Calculated properties

According to ωB97M-V//ωB97X-D3(BJ), gaseous Mo(NCMe)2 (name: bis(acetonitrile)molybdenum) (remark: not checked against measurements; the ion may have a lower form) has an adiabatic electron affinity of 1.23 eV.
At the ωB97M-V//ωB97X-D3(BJ) level, gaseous YCl(NMe2) (name: chloro(dimethylamido)yttrium) (remark: not checked against measurements) shows an adiabatic electron affinity of 1.08 eV.
At the CCSD(T)//ωB97X-D3(BJ) level, gaseous ZnMePh (name: methyl(phenyl)zinc) (remark: not checked against measurements; the ion is at best metastable) shows an adiabatic electron affinity of -0.30 eV and an anion vertical detachment energy of 0.52 eV.
According to B2GP-PLYP-D3(BJ)//ωB97X-D3(BJ), gaseous AuBr3 (name: gold tribromide) (remark: this method's mean absolute error is over its lab check's limit) has an adiabatic electron affinity of 4.31 eV.
At the B2GP-PLYP-D3(BJ)//ωB97X-D3(BJ) level, gaseous WO3 (name: tungsten trioxide) (remark: this method's mean absolute error is over its lab check's limit) shows an adiabatic electron affinity of 3.28 eV.
According to B2GP-PLYP-D3(BJ)//ωB97X-D3(BJ), gaseous MnO2Cl (name: chlorodioxomanganese) (remark: not checked against measurements; the double hybrid and the other functionals disagree; a ground state's spin is unsure; spin-contaminated; this method's vertical and adiabatic electronic energies are in an impossible order, so at least one is poor) has an adiabatic electron affinity of 1.99 eV.
At the r²SCAN-D4//ωB97X-D3(BJ) level, gaseous Mo(CO)5 (name: pentacarbonylmolybdenum) shows an adiabatic electron affinity of 2.14 eV.
According to CCSD(T)//ωB97X-D3(BJ), gaseous ReCl (name: rhenium monochloride) (remark: not checked against measurements; includes a large, rough spin-orbit shift; a ground state's spin is unsure; this method's vertical and adiabatic electronic energies are in an impossible order, so at least one is poor) has an adiabatic electron affinity of 1.72 eV.
According to r²SCAN-D4//ωB97X-D3(BJ), gaseous HfH (name: hafnium monohydride) has an adiabatic electron affinity of 0.51 eV.
At the PBE0-D3(BJ)//ωB97X-D3(BJ) level, gaseous MoO2 (name: molybdenum dioxide) shows an adiabatic electron affinity of 2.06 eV.
At the PBE0-D3(BJ)//ωB97X-D3(BJ) level, gaseous Hf(OMe)4(NCMe) (name: (acetonitrile)tetramethoxohafnium) (remark: not checked against measurements; the ion may have a lower form) shows an adiabatic electron affinity of 0.39 eV.
At the ωB97M-V//ωB97X-D3(BJ) level, gaseous Co(SiH3)(CO)3 (name: tricarbonyl(silyl)cobalt) (remark: not checked against measurements; the double hybrid and the other functionals disagree) shows an adiabatic electron affinity (the anion is rearranged) of 2.07 eV and an anion vertical detachment energy (the anion is rearranged) of 2.70 eV.
According to ωB97M-V//ωB97X-D3(BJ), gaseous AlCl2(iPr-amd) (name: dichloro(N,N'-diisopropylacetamidinato)aluminium) (remark: not checked against measurements; the ion is at best metastable; a dipole-bound anion wouldn't show in this basis) has an adiabatic electron affinity of -0.06 eV.
According to ωB97M-V//ωB97X-D3(BJ), gaseous Sc(OAc)3 (name: tris(acetato)scandium) (remark: not checked against measurements; the ion is at best metastable) has an adiabatic electron affinity of -0.29 eV and an anion vertical detachment energy of 1.41 eV.
According to ωB97M-V//ωB97X-D3(BJ), gaseous NbO (name: niobium monoxide) has an adiabatic electron affinity of 1.16 eV.
At the B2GP-PLYP-D3(BJ)//ωB97X-D3(BJ) level, gaseous NiMe2(tmeda) (name: dimethyl(tetramethylethylenediamine)nickel) (remark: not checked against measurements) shows an adiabatic electron affinity (the anion is in loosely held pieces) of 0.07 eV and an anion vertical detachment energy (the anion is in loosely held pieces) of 2.25 eV.